Computed values

Q: What does MACE-MPA-0 (machine-learned potential) give for Al2In4P3Sb3 (P3m1) (remark: without LO-TO splitting)?
A: The highest phonon wavenumber at q = 0 (without LO–TO splitting) is 399 cm^-1.

Task: estimate the DFT-HSE06 result for NbW2CN2 (Imm2) (on the lattice of Ta2NbCN2).
Answer: calculated band-gap energy 0.00 eV